Calculated properties

monoclinic As3PSe2Y6(001) slab (#12), terminated by a half-occupied layer of As over Y and Se by r2SCAN → scalar surface stress ½ Tr f (positive if tensile) 0.3 N/m